Simulation summary

We ran PBEsol on CdCrTe2 [R3m] and found that its near-Fermi-level density of states (DOS, window half-width ≈ 0.2 eV) is 0.492 states/eV per atom, its Fermi-surface average of vF is 3.549 10⁵ m/s, its degree of spin polarisation around EF is 100 % and its largest on-site spin moment is 3.385 Bohr magnetons.
When MnFeNi [Pmmm] is calculated with PBEsol (remark: doubtful), the near-Fermi-level density of states (DOS, window half-width ≈ 0.2 eV) is 1.192 states/eV per atom, the degree of spin polarisation around EF is 31.79 % and the largest on-site spin moment is 2.322 Bohr magnetons.
When the (010) face of PdNiGe₂ [Pmc2₁] (film thickness 5.9 Å) is calculated with r2SCAN, the near-Fermi-level density of states (DOS, window half-width ≈ 0.2 eV) is 0.528 states/eV per atom.
We ran LDA on the (010) face of GeSi₄C [Cm] (film thickness 5.4 Å) and found that its near-Fermi-level density of states (DOS, window half-width ≈ 0.2 eV) is 0.553 states/eV per atom.
When Nb₃VN₄ [P6̄m2] is calculated with r2SCAN, the near-Fermi-level density of states (DOS, window half-width ≈ 0.2 eV) is 0.238 states/eV per atom.
When the (0001) face of TaGeSi [P3₂12] (film thickness 6.7 Å) is calculated with PBEsol, the near-Fermi-level density of states (DOS, window half-width ≈ 0.2 eV) is 0.746 states/eV per atom.
When HfTa₂Ge₂Si₄ [C222] is calculated with WC, the near-Fermi-level density of states (DOS, window half-width ≈ 0.2 eV) is 0.211 states/eV per atom.
We ran r2SCAN on MnP-type WP [Pnma] and found that its near-Fermi-level density of states (DOS, window half-width ≈ 0.2 eV) is 0.362 states/eV per atom.